DFT results

When paraelectric NbLiO<sub>3</sub> (space group R-3c, no. 167) (-0.5% (11-20) biaxial strain) is calculated with PET-OMAD-S (machine-learned potential), the E(ε) − E(0) is 0.498 meV per atom and the direction-averaged in-plane stress σ<sub>ip</sub> (positive for tension) is -1.522 GPa.

We ran r2SCAN+D3(BJ) on trigonal ordered AlSe<sub>0.75</sub>S<sub>0.25</sub> (space group P3m1, no. 156) and found that its calculated lowest direct band-gap energy E<sub>dir</sub> is 2.751 eV.

When SnGe2C3 (space group Imm2) is calculated with GGA-PBEsol, the direction-averaged hole mass m<sub>h</sub> (harmonic mean) is 0.319 mₑ, the VRH shear modulus G is 124.2 GPa, the isotropic Young's modulus in the Voigt–Reuss–Hill (VRH) scheme is 298.0 GPa, the ν (Hill average) is 0.200 and the estimated Vickers hardness (empirical correlation) is 18.75 GPa.

When monoclinic Sn<sub>2</sub>Cu<sub>5</sub>Ag (space group Pm, no. 6) is calculated with revPBE, the electronic DOS in a window of about ±0.2 eV centered on the Fermi energy is 0.263 states/eV per atom.